DFT results

- NbB2 (space group P6/mmm), In migration by the vacancy mechanism, on Nb's site, paired with a vacancy of Nb: RPBE on r2SCAN geometries (remark: the same calculation in r2SCAN missed its lab check) extrinsic diffusion activation energy (fixed vacancy concentration) 5.28 eV
- OsAl (space group Pm3̄m), vacancy-assisted La migration, initial configuration La on Os site plus V(Os), ground-state pair has La shifted to the Al site: PBEsol on r2SCAN geometries (remark: the same calculation in r2SCAN missed its lab check; an upper bound) extrinsic diffusion activation energy (fixed vacancy concentration) 2.65 eV
- ZrSi₂ (space group Cmcm), vacancy-assisted Cr migration, substitutional on the Zr site, bound to V_Zr, lattice parameters c < a < b: optB86b-vdW on r2SCAN geometries (remark: the same calculation in r2SCAN missed its lab check; may not be converged with the cell's size; an upper bound) extrinsic diffusion activation energy (fixed vacancy concentration) 3.87 eV
- WC (space group P-6m2), Os migration by the vacancy mechanism, on W's site, paired with a vacancy of W: optB86b-vdW on r2SCAN geometries (remark: the same calculation in r2SCAN missed its lab check) extrinsic diffusion activation energy (fixed vacancy concentration) 3.87 eV